First-principles data

Within r²SCAN, Zn at infinite dilution in Heusler Rh$_{2}$CuSn (remark: it replaces Cu; with a chemical potential of -0.35 eV for the replaced atom) is found to have a heat of solution from its element of -1.23 eV.
A dilute Sc$_{Hf}$ center in B1 HfN was studied in r²SCAN (remark: with a chemical potential of -1.16 eV for the replaced atom), where its heat of solution from its element equals -2.19 eV.
Co at infinite dilution in Ru$_{3}$IrO$_{8}$ (Immm) was studied in r²SCAN (remark: it replaces Ru; with a chemical potential of -1.38 eV for the replaced atom), where its heat of solution from its element equals -1.28 eV.
Within r²SCAN, Cu at infinite dilution in Ca$_{5}$Ir$_{3}$O$_{12}$ (P$\bar{6}$2m) (remark: it replaces Ir; with a chemical potential of -1.1 eV for the replaced atom) is found to have a heat of solution from its element of 0.01 eV.
Sn at infinite dilution in La$_{4}$Rh$_{3}$ (I$\bar{4}$3d) was studied in r²SCAN (remark: it replaces Rh; with a chemical potential of -1.44 eV for the replaced atom), where its heat of solution from its element equals -1.10 eV.
Within r²SCAN, In at infinite dilution in C49 TiSi$_{2}$ (remark: it replaces Si; with a chemical potential of -0.05 eV for the replaced atom) is found to have a heat of solution from its element of 1.15 eV.
P at infinite dilution in CaRu$_{2}$Ge$_{2}$ (I4/mmm) was studied in r²SCAN (remark: it replaces Ge; with a chemical potential of -1.0 eV for the replaced atom), where its heat of solution from its element equals -2.40 eV.
La at infinite dilution in D03 Fe$_{3}$Si was studied in r²SCAN (remark: it replaces Fe; with a chemical potential of -0.13 eV for the replaced atom), where its heat of solution from its element equals 4.03 eV.
Within r²SCAN, a dilute Co solute in BaNb4O6 (P4/mmm) (remark: it replaces Nb; with a chemical potential of -0.21 eV for the replaced atom) is found to have a heat of solution from its element of 1.84 eV.
Within r²SCAN, a dilute Si solute in Ti7VN8 (Fm-3m) (remark: it replaces Ti; with a chemical potential of -2.86 eV for the replaced atom) is found to have a heat of solution from its element of 0.82 eV.
Within r²SCAN, In at infinite dilution in Sr$_{3}$Ir$_{4}$Ga$_{4}$ (I$\bar{4}$3m) (remark: it replaces Ga; with a chemical potential of -1.1 eV for the replaced atom) is found to have a heat of solution from its element of -0.41 eV.
Ir at infinite dilution in MoN (P6$_{3}$/mmc) was studied in r²SCAN (remark: it replaces Mo; with a chemical potential of 0.0 eV for the replaced atom), where its heat of solution from its element equals 3.34 eV.
Pd at infinite dilution in Co$_{2}$Si (Pnma) was studied in r²SCAN (remark: it replaces Co; with a chemical potential of 0.0 eV for the replaced atom), where its heat of solution from its element equals 0.14 eV.
Within r²SCAN, W at infinite dilution in Cu (Fm$\bar{3}$m) (remark: it replaces Cu) is found to have a heat of solution from its element of 2.49 eV, a heat of solution at saturation of 2.49 eV, a change of volume of 6.2 Å³ per solute atom, a solute moment of 0.2 μB and a strongest binding with a neighbouring vacancy of -0.03 eV.
Sn at infinite dilution in Hf$_{3}$Al$_{3}$N (Fd$\bar{3}$m) was studied in r²SCAN (remark: it replaces Al; with a chemical potential of -0.55 eV for the replaced atom), where its heat of solution from its element equals 0.48 eV.
Mn at infinite dilution in ScV$_{2}$Al$_{20}$ (Fd$\bar{3}$m) was studied in r²SCAN (remark: it replaces Al; with a chemical potential of 0.0 eV for the replaced atom), where its heat of solution from its element equals -0.62 eV.
Te at infinite dilution in L12 Fe$_{3}$Ge was studied in r²SCAN (remark: it replaces Ge; with a chemical potential of -0.2 eV for the replaced atom), where its heat of solution from its element equals 1.32 eV.
Within r²SCAN, Te at infinite dilution in Ti$_{4}$ON$_{3}$ (Pm$\bar{3}$m) (remark: it replaces N; with a chemical potential of -2.92 eV for the replaced atom) is found to have a heat of solution from its element of 6.66 eV.
Sc at infinite dilution in 4H-Ag was studied in r²SCAN (remark: it replaces Ag), where its heat of solution from its element equals -0.53 eV, its heat of solution at saturation equals 0.40 eV and its change of volume equals 3.2 Å³ per solute atom.
V at infinite dilution in ScRh$_{3}$Si$_{7}$ (R$\bar{3}$c) was studied in r²SCAN (remark: it replaces Sc; with a chemical potential of -2.08 eV for the replaced atom), where its heat of solution from its element equals 0.03 eV.
Bi at infinite dilution in trigonal V$_{6}$C$_{5}$ was studied in r²SCAN (remark: it replaces V; with a chemical potential of -1.21 eV for the replaced atom), where its heat of solution from its element equals 7.48 eV.
Within r²SCAN, Ga at infinite dilution in ε-W$_{2}$C (remark: it replaces W; with a chemical potential of 0.0 eV for the replaced atom) is found to have a heat of solution from its element of 1.63 eV.
Within r²SCAN, V at infinite dilution in TiW$_{3}$ (Fm$\bar{3}$m) (remark: it replaces Ti; with a chemical potential of 0.0 eV for the replaced atom) is found to have a heat of solution from its element of -0.19 eV.
A dilute Te solute in alpha-Zr (P63/mmc) was studied in r²SCAN (remark: it replaces Zr), where its heat of solution from its element equals -1.25 eV, its heat of solution at saturation equals 1.06 eV, its change of volume equals -4.6 Å³ per solute atom and its strongest binding with a neighbouring vacancy equals 0.44 eV.